First-principles data

SCAN run on willemite-II trisilicon tetranitride finished: relative energy vs. the P63/m polymorph = 100.0 meV per atom